{"formula": "ordered AlAs0.5Sb0.5", "sg": "P3m1", "case": "at the lattice parameters of Ga2AsSb", "xc": "GGA-PBEsol", "shear modulus (Hill average) [GPa]": 33.18, "Young's modulus (Hill average) [GPa]": 84.93, "elastic constant C11 [GPa]": 113.8, "elastic constant C12 [GPa]": 41.22, "elastic constant C13 [GPa]": 36.14}
{"formula": "Ba2ZrPbO6", "sg": "P4/mmm", "xc": "SevenNet-0 (machine-learned potential)", "shear modulus (Hill average) [GPa]": 69.15, "Young's modulus (Hill average) [GPa]": 173.8, "elastic constant C11 [GPa]": 209.0, "elastic constant C12 [GPa]": 83.95, "elastic constant C13 [GPa]": 64.00, "elastic constant C33 [GPa]": 228.8}
{"formula": "FeCoPd", "sg": "P3m1", "xc": "EAM (force field)", "shear modulus (Hill average) [GPa]": 52.78, "Young's modulus (Hill average) [GPa]": 143.1, "elastic constant C11 [GPa]": 263.9, "elastic constant C12 [GPa]": 130.5, "elastic constant C13 [GPa]": 106.0, "elastic constant C33 [GPa]": 275.0}
{"formula": "In2GaAs3", "sg": "I-4m2", "case": "on the lattice of In2GaP3", "xc": "PET-MAD-S 1.6 (machine-learned potential)", "shear modulus (Hill average) [GPa]": 28.91, "Young's modulus (Hill average) [GPa]": 78.60, "elastic constant C11 [GPa]": 138.0, "elastic constant C12 [GPa]": 58.03, "elastic constant C13 [GPa]": 81.95, "elastic constant C33 [GPa]": 120.2}
{"formula": "InCu7O4", "sg": "C2/m", "xc": "MACE-MPA-0 (machine-learned potential)", "shear modulus (Hill average) [GPa]": 8.01, "Young's modulus (Hill average) [GPa]": 23.10, "Poisson's ratio (Hill average)": 0.441, "longitudinal speed of sound in a polycrystal [km/s]": 3.574, "transverse speed of sound in a polycrystal [km/s]": 1.158, "elastic Debye temperature [K]": 161.2}
{"formula": "CrRuAs2", "sg": "Pmc2_1", "xc": "MACE-MPA-0 (machine-learned potential)", "shear modulus (Hill average) [GPa]": 56.75, "Young's modulus (Hill average) [GPa]": 145.2, "Poisson's ratio (Hill average)": 0.279, "longitudinal speed of sound in a polycrystal [km/s]": 4.731, "transverse speed of sound in a polycrystal [km/s]": 2.620, "elastic Debye temperature [K]": 350.7}
{"formula": "ordered PdGe0.5Si0.5", "sg": "P2_1/m", "xc": "PET-OMat-S (machine-learned potential)", "shear modulus (Hill average) [GPa]": 45.30, "Young's modulus (Hill average) [GPa]": 122.0}
{"formula": "In2Ga2AlP5", "sg": "R3m", "xc": "PET-OMat-S (machine-learned potential)", "shear modulus (Hill average) [GPa]": 38.47, "Young's modulus (Hill average) [GPa]": 97.19}